{"formula": "NiMn2Fe3(PO4)6", "sg": "P1", "xc": "r2SCAN+U", "bulk-to-shear modulus ratio": 2.49, "longitudinal wave speed c_L [km s⁻¹]": 7.09, "transverse wave speed c_T [km s⁻¹]": 3.63, "mean sound velocity v_m [km s⁻¹]": 4.06, "θ_D [K]": 531, "κ_min [W/(m·K)]": 1.5}
{"formula": "Sr2Co2As2N", "sg": "C2/m", "xc": "DFT (r2SCAN)", "Sr 4d partial density of states at the Fermi level per eV per Sr atom": 0.16, "Co 3d partial density of states at the Fermi level per eV per Co atom": 0.75, "As 4s partial density of states at the Fermi level per eV per As atom": 0.014, "As 4p partial density of states at the Fermi level per eV per As atom": 0.29, "N 2p partial density of states at the Fermi level per eV per N atom": 0.19}